monoclinic Sb2AsSe2 [C2/m] was studied in SOGGA, where its density of states within about 0.2 eV of the Fermi level equals 0.042 states/eV per atom.
orthorhombic Sc4P3S [Cmmm] (-0.8% biaxial strain in the (100) plane) was studied in vdW-DF-C09, where its density of states within about 0.2 eV of the Fermi level equals 0.209 states/eV per atom, its energy relative to the unstrained cell equals 1.582 meV/atom and its mean in-plane stress, positive in tension equals -1.855 GPa.
Within LDA, rhombohedral Cu2SnGeS6 [R3] is found to have a density of states within about 0.2 eV of the Fermi level of 0.655 states/eV per atom.
orthorhombic Hf2Rh4NiPd [Cmmm] was studied in PBEsol, where its density of states within about 0.2 eV of the Fermi level equals 0.953 states/eV per atom.